DFT results

Formula; Space group; Case; Theory; Remark; Result; measured
ScGaN2; Pmc21; -; PBEsol; -; cell volume per atom 13 A^3/atom; -
Ge5S4Te; R-3m; -; HSE06; -; cell volume per atom 21 A^3/atom; -
KAlTe2; C2; -; PBEsol; -; B_0 11 GPa; -
Ta2Mo3VC3; P3m1; -; r2SCAN; -; cell volume per atom 13 A^3/atom; -
NiAs2; C2/c; -; HSE06; -; computed minimum vertical band gap 1.310 eV; NiAs2 (β, rammelsbergite, marcasite type, Pnnm): band gap = 0.05 eV (ceramic, thermal gap, approximate, from data at 400-500 K, resistivity vs temperature)
Al2In2PAsSb2; Fmm2; -; HISS; -; cell volume per atom 27 A^3/atom; -
W5Ta4; C2/m; -; MACE-MPA-0 (machine-learned potential); -; "polycrystalline shear modulus in the Voigt-Reuss-Hill approximation 109.3 GPa; E_VRH 293.3 GPa; ν_H 0.341; longitudinal sound velocity v_l (polycrystalline) 5.030 km s⁻¹; transverse elastic wave velocity in the polycrystal 2.471 km s⁻¹; Debye temperature from elastic wave velocities 321.8 K"; -
ScAl2Si; I4/mmm; -; HSE06; -; computed band gap E_g 0.0 eV; -
CdGaAsS; R3m; -; LDA; -; computed minimum vertical band gap 0.550 eV; -
RbTaF6; Fm-3m; +1% uniaxial strain along [111]; MN12-L; -; computed band gap E_g 7.6 eV; -
Ag2CuSbTe4; I-42m; -; HSE06; doubtful: it includes the strain energy of another functional's geometry; ΔE_f -0.1 eV/atom; -
SnSi3; P-4m2; -; HSE12; -; computed minimum vertical band gap 1.248 eV; -
Ti6AlGaC2; Fm-3m; -; r2SCAN; -; cell volume per atom 14 A^3/atom; -
CoS; F-43m; -; MACE-MPA-0 (machine-learned potential); without LO-TO splitting; highest optical phonon frequency at Γ 335 1/cm; -
Mg2Cd2Hg2TeS5; C2; -; r2SCAN; -; "m_h* (harmonic average over directions) 0.379 mₑ; polycrystalline shear modulus in the Voigt-Reuss-Hill approximation 16.15 GPa; E_VRH 44.09 GPa; highest zone-center phonon frequency of the computed cell 337.7 1/cm; energy of mixing ΔE_mix (reference states: MgCdHgS3 and MgCdHgTe3, both in space group Imm2) 22.94 meV/atom; ν_H 0.365"; -
RhClIBr; C2; -; MACE-MPA-0+D3(BJ) (machine-learned potential); -; cell volume per atom 27 A^3/atom; -
Sb3GaS4Te2; Cm; -; r²SCAN+D3(BJ); -; cell volume per atom 27 A^3/atom; -
In5PSb4; R3m; -; PBEsol; -; "lowest optical phonon frequency at Γ (imaginary shown as negative) 25.28 1/cm; mean phonon thermal conductivity κ_ph at a temperature of 300 K 8.023 W/(m·K); κ_lat ⊥ c at room temperature 8.573 W/(m·K); direction-averaged lattice contribution to the thermal conductivity at room temperature with every element isotopically pure 8.056 W/(m·K)"; -
VNiSi; Imma; on the lattice of NbNiSi; rev-vdW-DF2; -; electronic DOS in a window of about ±0.2 eV centered on the Fermi energy 0.942 states/eV per atom; -
SnS2; Fd-3m; -2.4% uniaxial strain along [001]; RS-DDH; -; computed band gap E_g 2.2 eV; unstrained SnS2 (berndtite, P-3m1): band gap = 2.1 eV
rutile GeO2; P4_2/mnm; -2% uniaxial strain along [001]; Hartree-Fock; -; computed band gap E_g 13.8 eV; unstrained GeO2 (rutile, P42/mnm): band gap = 4.68 eV
Al2Ge; P-3m1; -; rVV10; -; computed band gap E_g 0.0 eV; -
Be2HgZnTe4; Pmm2; -; PBEsol; -; B_0 53 GPa; -
AgGaSeTe; I212121; on the lattice of AgInSeTe; r2SCAN; -; "mean nearest-neighbour distance 2.645 Å; average distance from the Ga site to its 4 nearest neighbors 2.613 Å"; -